Li2Mn2Cl7 [C2/m] was studied in r²SCAN+U+rVV10, where its average net Bader charge per Li atom equals 0.92 e, its average net Bader charge per Mn atom equals 1.52 e and its average net Bader charge per Cl atom equals -0.70 e.